Computed values

As4B2GaIn (#38) by HSE06 hybrid DFT (remark: without LO-TO splitting) -> highest phonon wavenumber at q = 0 (without LO–TO splitting) 615 cm-1
BrCsF3OTa (#1) by DFT-LDA -> theoretical bandgap 2.9 eV
Hg2MgPbS4 (#8) by HISS -> theoretical bandgap 1.3 eV
MgBi2Te4 (R-3m) by r²SCAN+D3(BJ) -> directional harmonic mean hole mass ⟨1/mh*⟩⁻¹ 0.349 m₀